Computed values

When PbK8Te6 (I-42m, #121) is calculated with r2SCAN+rVV10, the permittivity at 633 nm (ε1) is 5.3 and the permittivity at 633 nm (ε2) is 0.20.